{"compound": "NiPd3Au3Al", "space_group": "C2/c", "method": "DFT (PBEsol)", "E_f [eV per atom]": -0.30}
{"compound": "NbMo2Se4Te2", "space_group": "P3m1", "method": "HSE06+D3(BJ)", "remark": "doubtful: it includes the strain energy of another functional's geometry", "E_f [eV per atom]": -0.59}
{"compound": "TaMo3S7Se", "space_group": "P3m1", "method": "HSE06+D3(BJ)", "E_f [eV per atom]": -1.07}
{"compound": "AgPAsN", "space_group": "C2", "system": "C2 ordered phase, 50% dissimilar pairs", "method": "r2SCAN meta-GGA", "remark": "doubtful", "E_f [eV per atom]": 0.14}
{"compound": "Pb4SnSTe4", "space_group": "I4/mmm", "method": "DFT (PBEsol)", "E_f [eV per atom]": -0.34}
{"compound": "AlBNSb", "space_group": "P3m1", "method": "DFT-LDA", "remark": "doubtful: it includes the strain energy of another functional's geometry", "E_f [eV per atom]": -0.19}
{"compound": "Zr6HgZn", "space_group": "Pm-3", "method": "r2SCAN meta-GGA", "E_f [eV per atom]": -0.17}
{"compound": "Na2ScTiSe4", "space_group": "P2/m", "method": "DFT (PBEsol)", "E_f [eV per atom]": -1.37}
{"compound": "BiAlO3", "space_group": "Pcca", "method": "r2SCAN meta-GGA", "E_f [eV per atom]": -2.32}
{"compound": "Nb2CoIrSi2", "space_group": "P-4m2", "method": "DFT-LDA", "remark": "doubtful: it includes the strain energy of another functional's geometry", "E_f [eV per atom]": -0.71}
{"compound": "Pd4Pt4Si3Ge", "space_group": "I4mm", "method": "DFT-LDA", "remark": "doubtful: it includes the strain energy of another functional's geometry", "E_f [eV per atom]": -0.59}
{"compound": "IrTi7", "space_group": "Fm-3m", "method": "r2SCAN meta-GGA", "E_f [eV per atom]": -0.12}
{"compound": "PbCd2SnTe4", "space_group": "Pmmm", "method": "SevenNet-l3i5 (machine-learned potential)", "E_f [eV per atom]": -0.31}
{"compound": "CoNi", "space_group": "P4/nmm", "method": "DFT (PBEsol)", "E_f [eV per atom]": 0.00}
{"compound": "Rb5CuBiAs", "space_group": "R3m", "method": "r2SCAN meta-GGA", "E_f [eV per atom]": -0.41}
{"compound": "Zr6PdBi2", "space_group": "P-62m", "method": "SevenNet-0 (machine-learned potential)", "E_f [eV per atom]": -0.38}
{"compound": "Ta4MnRu", "space_group": "Pmmn", "method": "DFT (PBEsol)", "E_f [eV per atom]": -0.21}
{"compound": "CaAsO3", "space_group": "R-3", "method": "DFT (PBEsol)", "E_f [eV per atom]": -2.02}
{"compound": "K2CdSn", "space_group": "Cmcm", "method": "SevenNet-0 (machine-learned potential)", "E_f [eV per atom]": -0.25}
{"compound": "Ti3W5", "space_group": "Im-3m", "method": "MACE-MPA-0 (machine-learned potential)", "E_f [eV per atom]": 0.00}
{"compound": "Cs4CrSiBr12", "space_group": "R-3m", "method": "r2SCAN+rVV10", "remark": "doubtful: it includes the strain energy of another functional's geometry", "E_f [eV per atom]": -1.60}
{"compound": "Li2PbF6", "space_group": "R3", "method": "RPA@r2SCAN", "remark": "doubtful: it includes the strain energy of another functional's geometry", "E_f [eV per atom]": -2.47}
{"compound": "Cs2TeO2F4", "space_group": "I4/mmm", "method": "HSE06 hybrid DFT", "E_f [eV per atom]": -2.15}
{"compound": "NbMoSe4", "space_group": "Pmmn", "method": "r2SCAN meta-GGA", "remark": "doubtful: it includes the strain energy of another functional's geometry", "E_f [eV per atom]": -0.85}